Computed values

## Ba3LaO4 (No. 12)
DFT (PBEsol) results
θD from elastic constants: 318.6 K

## BePbSn2Te4 (P2/m)
DFT (PBEsol) results
θD from elastic constants: 201.2 K

## ScRuGa (Cmcm)
hybrid DFT (HSE06) results
θD from elastic constants: 387.4 K

## Ta2GaC (No. 160)
DFT (PBEsol) results
θD from elastic constants: 427.3 K

## PdCuGa2 (No. 123)
hybrid DFT (HSE06) results
θD from elastic constants: 213.6 K

## HfAuCuIn (No. 216)
DFT (PBEsol) results
θD from elastic constants: 213.3 K

## Ti2W2C3 (No. 12)
DFT (PBEsol) results
θD from elastic constants: 594.0 K

## Mg4GeSe5 (No. 87)
PET-OMAD-S (machine-learned potential) results
θD from elastic constants: 353.4 K

## ordered Ta0.2Nb0.8N (No. 38)
DFT (PBEsol) results
θD from elastic constants: 733.2 K

## CaPdGaGe (R3m)
DFT (PBEsol) results
θD from elastic constants: 262.6 K

## Ba2Ag2SeTeH2 (No. 99)
HISS+SOC results
θD from elastic constants: 215.3 K

## BaCuSi2P3 (P21/m)
DFT (PBEsol) results
θD from elastic constants: 318.2 K

## In5GaP5Sb (No. 25)
PET-MAD-S 1.6 (machine-learned potential) results
θD from elastic constants: 275.2 K

## NiCuAl2 (No. 160)
DFT (PBEsol) results
θD from elastic constants: 437.8 K

## CaMnS2O8 (No. 12)
DFT (PBEsol) results
θD from elastic constants: 446.5 K

## TaAu2 (No. 191)
DFT (PBEsol) results
θD from elastic constants: 254.1 K

## Tl2AgIrCl6 (P-3m1)
DFT (PBEsol) results
θD from elastic constants: 104.5 K

## TiZnGa (P-6m2)
hybrid DFT (HSE06) results
θD from elastic constants: 478.3 K

## Ba2OBrI (No. 12)
DFT (PBEsol) results
θD from elastic constants: 94.08 K

## Pb7S2Se2Te3 (No. 166)
DFT (PBEsol) results
θD from elastic constants: 200.9 K

## LiTaO2 (No. 194)
DFT (PBEsol) results
θD from elastic constants: 538.6 K

## LuScNb2O8 (Cm)
DFT (PBEsol) results
θD from elastic constants: 412.1 K

## BaCdOPo (No. 186)
DFT (PBEsol) results
θD from elastic constants: 172.5 K

## W2V2CN3 (No. 6)
DFT (PBEsol) results
θD from elastic constants: 522.6 K

## Cu2HgSiSeTe3 (Cm)
DFT (PBEsol) results
θD from elastic constants: 212.9 K

## Rb2TlInO4 (No. 10)
DFT (PBEsol) results
θD from elastic constants: 308.7 K

## Sc4InN5 (I4/m)
DFT (PBEsol) results
θD from elastic constants: 756.7 K

## ordered Ga0.75Al0.25P0.75Sb0.25 (No. 38)
PET-OMAD-S (machine-learned potential) results
θD from elastic constants: 349.9 K

## Ni2SnPbO6 (R3)
MACE-MPA-0 (machine-learned potential) results
θD from elastic constants: 457.7 K

## ZrAl2Ga (No. 139)
HSEsol results
θD from elastic constants: 536.0 K

## ordered Cs0.75K0.25I (No. 65)
DFT (PBEsol) results
θD from elastic constants: 99.79 K

## ordered Mg0.5Zn0.5Se (No. 156)
DFT (PBEsol) results
θD from elastic constants: 244.5 K